Calculated properties

[r²SCAN+rVV10] polar orthorhombic (Pca21) ZrO₂ with Pr on 6.25% of the cation sites and compensating vacancies on 1.56% of the O sites, zero pressure, one Zr₃₀Pr₂O₆₃ SQS: Bader charge of Pr (average) = 2.21 e, Bader charge of Zr (average) = 2.68 e, Bader charge of O (average) = -1.35 e